Simulation summary

At the HSE06 level, rock-salt zirconium(II) oxide shows a D(E) averaged from about 0.2 eV below to about 0.2 eV above EF of 0.389 states/eV per atom and an avg. Fermi velocity vF of 7.574 10⁵ m/s. According to PBEsol, trigonal C3Nb4V2 (space group P31m, No. 157) has a D(E) averaged from about 0.2 eV below to about 0.2 eV above EF of 0.559 states/eV per atom. According to revTPSS, Nb3Mo2Pd (space group P4/mmm) has a D(E) averaged from about 0.2 eV below to about 0.2 eV above EF of 0.914 states/eV per atom. According to SOGGA, trigonal CSiSn (space group P-3m1, No. 164) has a D(E) averaged from about 0.2 eV below to about 0.2 eV above EF of 0.136 states/eV per atom. According to PBEsol, monoclinic In4SSe (space group C2/m, No. 12) (+2% (001) biaxial strain) has a D(E) averaged from about 0.2 eV below to about 0.2 eV above EF of 0.314 states/eV per atom, a total energy per atom referenced to zero strain of 1.891 meV/atom and an average in-plane normal stress (+ tensile, − compressive) of 0.558 GPa. According to r2SCAN+SOC, Zr3MnO (space group Pm-3m) has a D(E) averaged from about 0.2 eV below to about 0.2 eV above EF of 0.710 states/eV per atom, a largest on-site spin moment of 3.876 μ_B and a maximum on-site orbital magnetic moment (absolute value) of 0.011 μ_B. At the r2SCAN level, orthorhombic AgInSnTa (space group Pmmm, No. 47) shows a D(E) averaged from about 0.2 eV below to about 0.2 eV above EF of 0.642 states/eV per atom, an avg. Fermi velocity vF of 4.483 10⁵ m/s, a free-carrier plasma energy averaged over all directions of 5.505 eV and a (ρλ)_avg over directions of 10.79 10⁻¹⁶ Ω m². According to PBEsol, tetragonal AlNb4Ru3 (space group P4/mmm, No. 123) has a D(E) averaged from about 0.2 eV below to about 0.2 eV above EF of 1.071 states/eV per atom, a VRH shear modulus G of 60.19 GPa, an E_Hill of 164.0 GPa, a stiffness matrix element C11 of 300.8 GPa, a stiffness matrix element C12 of 126.1 GPa and a stiffness matrix element C13 of 167.2 GPa. According to rev-vdW-DF2, 1T-platinum ditelluride (-0.8% (0001) biaxial strain) has a D(E) averaged from about 0.2 eV below to about 0.2 eV above EF of 0.428 states/eV per atom, an avg. Fermi velocity vF of 5.203 10⁵ m/s, a total energy per atom referenced to zero strain of 1.505 meV/atom and an average in-plane normal stress (+ tensile, − compressive) of -1.154 GPa. At the PBEsol level, ZrVSb (space group I4/mmm) shows a D(E) averaged from about 0.2 eV below to about 0.2 eV above EF of 0.634 states/eV per atom. At the HSE06 level, hexagonal C2Sc (space group P6/mmm, No. 191) (keeping the ScB2 lattice) shows a D(E) averaged from about 0.2 eV below to about 0.2 eV above EF of 0.395 states/eV per atom and an avg. Fermi velocity vF of 7.262 10⁵ m/s. At the r2SCAN level, tetragonal As2LaNiPd (space group I-4m2, No. 119) (+1.5% biaxial strain in (110), no Poisson relaxation) shows a D(E) averaged from about 0.2 eV below to about 0.2 eV above EF of 0.402 states/eV per atom, a total energy per atom referenced to zero strain of 6.027 meV/atom and an average in-plane normal stress (+ tensile, − compressive) of 3.288 GPa. According to rVV10, 1T-TiS2 (space group P-3m1) (-2% uniaxial strain along [11-20]) has a D(E) averaged from about 0.2 eV below to about 0.2 eV above EF of 0.160 states/eV per atom, an avg. Fermi velocity vF of 2.675 10⁵ m/s, a total energy per atom referenced to zero strain of 3.109 meV/atom and a uniaxial normal stress (compression negative) of -2.572 GPa. At the r2SCAN level, tetragonal CuGeMn2 (space group P4/mmm, No. 123) shows a D(E) averaged from about 0.2 eV below to about 0.2 eV above EF of 0.653 states/eV per atom, an avg. Fermi velocity vF of 3.598 10⁵ m/s, a spin polarisation of the electronic states near the Fermi level of -39.82 % and a largest on-site spin moment of 3.294 μ_B. At the r2SCAN level, cubic FeGePdRh (space group F-43m, No. 216) shows a D(E) averaged from about 0.2 eV below to about 0.2 eV above EF of 0.770 states/eV per atom, an avg. Fermi velocity vF of 3.272 10⁵ m/s, a spin polarisation of the electronic states near the Fermi level of -33.75 % and a largest on-site spin moment of 3.222 μ_B. According to WC, tetragonal Au2InY3 (space group P4/mmm, No. 123) (+2% (100) biaxial strain) has a D(E) averaged from about 0.2 eV below to about 0.2 eV above EF of 0.714 states/eV per atom, a total energy per atom referenced to zero strain of 5.964 meV/atom and an average in-plane normal stress (+ tensile, − compressive) of 1.912 GPa.